Calculated properties

[vdW-DF2] HfZr₂TiS₈, neutral sulfur vacancy (site 1 of 8) in a sheet, 36-atom supercell: theoretical largest gap near E_F = 1.286 eV, theoretical gap between the highest occupied and lowest unoccupied levels = 0.000 eV
[HSE06] Ag₂Ga₂Se₃Te [No. 5], tin replacing gallium, substituted fraction x = 1/8: theoretical largest gap near E_F = 0.721 eV, theoretical gap between the highest occupied and lowest unoccupied levels = 0.000 eV
[r²SCAN+D3(BJ)] SrAgP [No. 194], arsenic replacing phosphorus, substituted fraction x = 1/8: theoretical largest gap near E_F = 0.577 eV, theoretical gap between the highest occupied and lowest unoccupied levels = 0.577 eV
[HISS] SnSi₆ [No. 8], neutral antisite silicon on the tin sublattice (site 1 of 2), 42-atom supercell: theoretical largest gap near E_F = 0.661 eV, theoretical gap between the highest occupied and lowest unoccupied levels = 0.661 eV
[rev-vdW-DF2] Li₃As [No. 194]: theoretical largest gap near E_F = 0.639 eV, theoretical gap between the highest occupied and lowest unoccupied levels = 0.639 eV
[HSE06] Pb₈S₅Se₃ [No. 25]: theoretical largest gap near E_F = 0.806 eV, theoretical gap between the highest occupied and lowest unoccupied levels = 0.806 eV
[HSE06] K₂Sn₂S₅ [No. 15], neutral sulfur vacancy (site 3 of 3), 36-atom supercell: theoretical largest gap near E_F = 2.090 eV, theoretical gap between the highest occupied and lowest unoccupied levels = 2.090 eV; vs experimental value: undoped K2Sn2S5 (monoclinic, C2/c): band gap = 2.36 eV
[r2SCAN] Cs₂TeOF₄ [No. 63], neutral cesium vacancy (5-fold site), 32-atom supercell: theoretical largest gap near E_F = 5.585 eV, theoretical gap between the highest occupied and lowest unoccupied levels = 0.000 eV